* Mo Σ5 (001) twist GB (bcc) with Si, one solute atom per 0.99 nm²: r²SCAN (remark: not checked against measurements) free-surface segregation energy from a substitutional site in bulk Mo (negative if bound) (solute at its most stable site on either fracture surface) -1.87 eV
* F segregant at the Ti-terminated Mo(110)/TiN(111) coincidence interface, one solute atom per 0.98 nm², matched at 14:13 surface cells, rotated by 0.8°, TiN strained by 0.2% and -2.7%: r²SCAN (remark: not checked against measurements; an idealized interface, with no sites tried inside the TiN) free-surface segregation energy from a substitutional site in bulk Mo (negative if bound) (solute on the Mo fracture surface) -5.29 eV
* W at the Mo/TaN coincidence phase boundary, (110) plane of Mo against the N-terminated (0001) plane of WC-type TaN, one solute atom per 1.05 nm², matched at 15:14 surface cells, rotated by 0.4°, TaN strained by 1.4% and -0.7%: r²SCAN (remark: not checked against measurements; an idealized interface, with no sites tried inside the TaN; may not be fully relaxed; the fracture surfaces are metastable) free-surface segregation energy from a substitutional site in bulk Mo (negative if bound) (solute on the TaN fracture surface) -0.57 eV
* Mn at the coincidence interface of Mo(110) with O-terminated α-quartz SiO2(0001), one solute atom per 1.19 nm², matched at 17:6 surface cells, rotated by 4.7°, SiO2 strained by -0.9% and -4.3%: r²SCAN (remark: not checked against measurements; an idealized interface, with no sites tried inside the SiO2; the partner has distorted; the conductor would break within itself first; the fracture surfaces are metastable; the bare oxygen-rich face may have a lower form) free-surface segregation energy from a substitutional site in bulk Mo (negative if bound) (solute on the Mo fracture surface) -0.87 eV